La8P4Se2S (space group C2/m) by HSEsol -> density of states within about 0.4 eV of the Fermi level 0.429 states/eV per atom, energy of mixing from La8P4S3 and La8P4Se3 in the C2/m structure 6.404 meV/atom
MoSr3O6 (space group R-3), point defect La_Sr, 1 in 12 by r2SCAN -> net spin moment of the cell 1 μB, largest spin moment on one atom 0.531 μB
La3Ag2Zn (space group P4/mmm), (110) surface, 5.3 Å film by HSE06 -> calculated band gap 0.0 eV
InSr2KBr6 (space group R3), neutral point defect K_Sr (site 2 of 2), 30-atom cell by AM05 -> calculated widest gap near the Fermi level 2.842 eV, calculated gap between filled and empty levels 0.099 eV
LiNbO3-type ZnGeO3, point defect As_Zn, 1 in 8 by r2SCAN -> calculated widest gap near the Fermi level 1.476 eV, calculated gap between filled and empty levels 0.000 eV
TaSmNaKO5 (100) (space group P4/nmm), 8.5 Å film by PBEsol (remark: doubtful: the cells may differ in a second way, such as a distortion that only some of them made, so their differences needn't come from the stated change) -> work function 2.9 eV
NiPd2 (space group C2/m) by MEAM (force field) (remark: without LO-TO splitting) -> highest zone-center phonon frequency 227 cm⁻¹
Ti5Te (space group Cmmm), neutral O interstitial, 36-atom cell, Ti-rich by r2SCAN+rVV10 -> formation energy -5.6 eV
Co4CaP2 (space group P42/mnm), point defect Y_Ca, 1 in 4 by PET-MAD-S 1.6 (machine-learned potential) -> substitution energy -1.1 eV
AlAu5Pd6 (space group Immm) by r2SCAN -> lattice constant a 4.330 Å, lattice constant b 6.893 Å, lattice constant c 12.80 Å, density 14.35 g/cm³, mean distance to the nearest neighbour 2.660 Å, shortest distance between two atoms 2.571 Å
ordered Zr0.5Ti0.5Si0.5Ge0.5 (space group Pm), neutral point defect Zr_Ti (7-fold site), 32-atom cell by r2SCAN (remark: doubtful: the average over energy may be far from the value at the Fermi level itself, and can even change the other way) -> density of states within about 0.4 eV of the Fermi level 0.394 states/eV per atom
MnNi3 (space group I4/mmm), (100) surface, 5.3 Å film by HSE06 (remark: doubtful: it includes the strain energy of another functional's geometry) -> surface energy 1.7 J/m²
Ba2Mg3Zn (space group R-3m) by r2SCAN -> density of states within about 0.4 eV of the Fermi level 0.885 states/eV per atom
Ru2Sr3O7 (space group Ccce), point defect Bi_Ru, 1 in 8 by PBEsol -> density of states within about 0.4 eV of the Fermi level 0.394 states/eV per atom, spin polarisation near the Fermi level -21.24 %, net spin moment of the cell 12.35 μB, largest spin moment on one atom 1.123 μB
SnTaSSe3 (space group Pm) by optPBE-vdW -> calculated band gap 0.0 eV
ScZrTi2P2 (space group I4mm), (100) surface, 3.7 Å film by HSE12s -> work function 3.6 eV
Y4C5 (space group Pbam) by AM05 (remark: doubtful: the cell's symmetry or starting geometry may have kept it from a lower structure) -> density of states within about 0.4 eV of the Fermi level 0.362 states/eV per atom
Ta2SnPtSe8 (space group P3m1), neutral point defect Vac_Ta (site 1 of 2), 36-atom cell by r2SCAN+D3(BJ) -> density of states within about 0.4 eV of the Fermi level 0.335 states/eV per atom
SrCaSe4 (space group P4/nbm) by PBEsol -> bulk modulus 50 GPa
SnZnRh (space group F-43m) by r2SCAN -> density of states within about 0.4 eV of the Fermi level 0.438 states/eV per atom
Al12Co7 (space group P-1), point defect Ge_Al (site 4 of 6), 1 in 24 by PBEsol -> density of states within about 0.4 eV of the Fermi level 0.564 states/eV per atom
Ac2CoSnO6 (space group C2/m) by r2SCAN+rVV10 (remark: not the ground state) -> largest spin moment on one atom 2.623 μB
Pd2CoFe (100) (space group I4/mmm), 7.5 Å film by PBEsol -> net magnetic moment 1.4 μB per atom
TiAuZn2 (space group F-43m) by PBEsol+DMFT -> largest lasting moment of a d shell in the paramagnet 0.240 μB, largest instantaneous moment of a d shell 1.751 μB, mass enhancement of the quasiparticles 1.210
NpSbTe (space group P4/nmm), neutral point defect Te_Sb, 24-atom cell by PBEsol -> density of states within about 0.4 eV of the Fermi level 2.295 states/eV per atom, spin polarisation near the Fermi level 90.14 %, net spin moment of the cell 30.03 μB, largest spin moment on one atom 3.634 μB
Sn2Ir2Mg (10-10) (space group P-3m1), 11.6 Å film by HSE06 -> calculated band gap 0.0 eV
ordered Sn0.25Ge0.25Si3.5C (space group Pm) by rSCAN (remark: doubtful: it includes the strain energy of another functional's geometry) -> energy of mixing from GeSi7C2 and SnSi7C2 in the R3m structure -2.012 meV/atom
Sn2Ag4La3Ge2 (space group C2/m) by HSEsol -> density of states within about 0.4 eV of the Fermi level 0.229 states/eV per atom
Zr2HfN (010) (space group Immm), 8.8 Å film by v2-sregTM -> work function 3.5 eV
In3Mg2 (0001) (space group R-3m), 12.2 Å film by HISS -> calculated band gap 0.0 eV
Al12Si (001) (space group Im-3), 7.6 Å film by PBEsol -> work function 4.2 eV
MnCo4AgTe8 (space group F-43m) by sX-LDA -> largest spin moment on one atom 4.577 μB